Simulation summary

LaCl3(10-10), reaction La* + Cl* + H(Me2amd)(g) → La(Me2amd)* + HCl(g) (Me2amd = N,N'-dimethylacetamidinate) at a top La atom (originally bonded to 8 Cl), 1.96 nm² cell
functional: HSE06-D3(BJ)//r2SCAN+rVV10
remark: not checked against measurements
reaction energy ΔE for taking up the ligand: 0.52 eV

amorphous form of HfOF$_{2}$, reaction Hf(C2H5)2* + F* + C2H6(g) → Hf(C2H5)3* + HF(g) at a top Hf atom (originally bonded to 6 F), 1.39 nm² cell
functional: HSE06-D3(BJ)//r2SCAN+rVV10
remark: not checked against measurements; one site of one small amorphous model
reaction energy ΔE for taking up the ligand: 2.67 eV

HfF4(100), reaction Hf* + DME(g) → Hf(DME)* (DME = 1,2-dimethoxyethane) at a top Hf atom (originally bonded to 6 F), 1.52 nm² cell
functional: RPBE//r2SCAN+rVV10
remark: not checked against measurements
reaction energy ΔE for taking up the ligand: 0.48 eV

fluorinated β-Ga2O3(010), with 11.6 F per nm², reaction Ga(dmae)2* + F* + Hdmae(g) → Ga(dmae)3* + HF(g) (dmae = 2-dimethylaminoethoxide) at a top Ga atom (originally bonded to 3 F and 2 O), 1.37 nm² cell
functional: r2SCAN+rVV10
remark: not checked against measurements; a state may be metastable; crowded by its periodic images; the surface is metastable, as it has a lower form
reaction energy ΔE for taking up the ligand: -0.34 eV